First-principles data

At the HSE level, Os on In's site in bixbyite In2O3 (Ia-3) (charge +3, spin 1, on the In site with 6 O at a mean 2.19 Å, about C2 symmetry, nucleus: In with 6 O at 2.10 to 2.38 Å, 3.92 Å from the atom with the most spin, mean of 2 alike) (remark: the isotropic part lacks core polarization) shows an A(¹¹⁵In) principal value (smallest in magnitude) of 5.80 MHz, an intermediate-magnitude principal value of the ¹¹⁵In hyperfine tensor of 6.00 MHz and a principal ¹¹⁵In hyperfine coupling constant of largest magnitude of 7.14 MHz.
According to HSE, a H interstitial paired with a P vacancy (H_{i}–V_{P}) in ZB indium phosphide (charge +1, spin 1/2, about Cs symmetry, nucleus: In with 4 P at 2.56 to 2.57 Å, 4.26 Å from the atom with the most spin) (remark: this charge is never the stable one; the isotropic part lacks core polarization) has an A(¹¹⁵In) principal value (smallest in magnitude) of 109 MHz, an intermediate-magnitude principal value of the ¹¹⁵In hyperfine tensor of 111 MHz and a principal ¹¹⁵In hyperfine coupling constant of largest magnitude of 128 MHz.